DFT results

| Crystal | Case | Theory | Remark | pre-modification mean ICOHP of the back bonds to N that survive, at surface Zr that becomes bonded to 1 added F [eV] | Back-bond strength as mean ICOHP after modification, intact Zr–N bonds of surface Zr bonded to 1 added F [eV] |
|---|---|---|---|---|---|
| initially bare ZrN(100), after replacing 7.2 N per nm² by 3 F each | 0.84 nm² cell | r²SCAN+rVV10 | a rebuilt layer, which a real surface needn't reach; from a provisional projection | -3.19 | -3.57 |